Q: What does r2SCAN give for Sc₅SiSe₅ (space group C2/m, no. 12)?
A: The magnetic moment is 0.00 μB per atom.